With r²SCAN, we obtain for a neutral bismuth-on-arsenic antisite (Bi_As) in Ga4AsBi3 (P-43m) (32-atom cell) a density of states within about 0.4 eV of the Fermi level of 0.056 states/eV per atom. Calculations on Pd3Pt12Ru (P4/mmm) with HSE yield a density of states within about 0.4 eV of the Fermi level of 1.056 states/eV per atom. With HSE, we obtain for magnesium incorporated on the aluminum sublattice (Mg_Al) (site 1 of 2) in D022 Al3Nb (1 in 27) a density of states within about 0.4 eV of the Fermi level of 0.176 states/eV per atom. With r2SCAN+SOC, we obtain for a neutral Nb vacancy (next to 1 Ge and 13 Nb) in Nb8Ge (Fmmm) (36-atom cell) a density of states within about 0.4 eV of the Fermi level of 0.961 states/eV per atom.